Calculated properties

[PET-OMat-S (machine-learned potential)] ordered Sn₀.₅Ge₀.₂₅Si₀.₂₅ (Pmm2): K_0 = 48 GPa
[MACE-MPA-0 (machine-learned potential)] Ti₃Mo (Fm3̄m): formation energy from the elements = 0.00 eV per atom
[EAM (force field)] δ-Pd₂Al₃: atomic volume = 17.7 Å3/atom
[PBEsol] NaYIr₅Ag₅ (Cmm2): atomic volume = 18.3 Å3/atom
[PBE+D3(BJ)] Zn3HgSe4 (Pm): atomic volume = 24.3 Å3/atom
[PBE] Sr₂VPtO₆ (P4/mmm): formation energy from the elements = -2.07 eV per atom
[PBE] In₅AlP₆ (P3m1): calculated E_g = 0.77 eV
[PBE] C15 MgZn₂ (Fd3̄m), Fd-3m input geometry: mean density of states in a window of roughly ±0.2 eV centred on E_F = 0.209 states/eV per atom
[WC] CoPdSi₂ (P2₁), biaxially strained by -4.5% in the (001) plane: mean density of states in a window of roughly ±0.2 eV centred on E_F = 0.395 states/eV per atom
[MACE-MPA-0+D3(BJ) (machine-learned potential)] Si₂GeO₆ (C2): formation energy from the elements = -2.60 eV per atom
[rVV10] PtS₂ (P3̄m1), ε_biax = +2% in the (0001) plane, all other strains zero: lowest optical phonon frequency at Γ (imaginary shown as negative) = 263.7 cm⁻¹
[r2SCAN] spinel MnIn₂O₄: calculated lowest unoccupied minus highest occupied band energy on the Brillouin-zone sampling grid (can exceed the band gap, 0 if smaller than 0.1 eV) = 0.97 eV
[PET-OMAD-S (machine-learned potential)] ZrNbCN (P4mm), -3% biaxial strain in the (001) plane: energy relative to the unstrained structure = 44.02 meV atom⁻¹, mean in-plane stress (negative in compression) = -22.24 GPa
[vdW-DF-C09] MnSbTe₃ (C2/m): largest single-site spin moment (m_max) = 2.877 μ_B
[PBE] InGa2AlO6 (R3): lowest optical phonon frequency at Γ (imaginary shown as negative) = 142.2 cm⁻¹, direction-averaged optical dielectric constant = 4.332, n_avg (long-wavelength limit, mean over directions) = 2.081, n_e − n_o = -0.022
[PBE] Pb3Zn3TeS2Se3 (P31m) (remark: without LO-TO splitting): highest phonon wavenumber at q = 0 (without LO–TO splitting) = 281 cm⁻¹
[PBE] NiAg (R3̄m), biaxially strained by +2% in the (112̄0) plane: length of lattice vector a = 2.772 Å, cell parameter along the c axis = 13.48 Å, ρ = 9.417 g/cm3, nearest-neighbor distance averaged over all atoms = 2.700 Å, minimum first-shell coordination distance d_min of Ag = 2.700 Å, d_max from Ag to its first coordination shell = 2.772 Å
[PBEsol] SrScGeH (P6̄m2): formation energy from the elements = -0.61 eV per atom
[PBE] InGa₂Al₂P₅ (R3m): atomic volume = 22.0 Å3/atom
[r2SCAN] Sc₂PCl (Fmmm), under 3 GPa: atomic volume = 19.4 Å3/atom
[PBEsol] MnCrTi₂O₆ (R3) (remark: not the ground state): magnetization M = 0.70 μ_B/atom
[LDA] cementite (Fe3C) (Pnma): magnetization M = 1.41 μ_B/atom [experimental value: saturation moment per atom 1.2 μB (cementite, 291 K, average per Fe atom at 18 C)]
[PBEsol] In2Ga2SSe3, sheet, +2.4% biaxial strain in its plane (remark: doubtful): E_vac − E_CBM = 4.62 eV
[PBEsol] AgCrSeTe (R3m), biaxially strained by +3% in the (0001) plane: largest single-site spin moment (m_max) = 3.002 μ_B, energy relative to the unstrained structure = 10.68 meV atom⁻¹, mean in-plane stress (negative in compression) = 2.530 GPa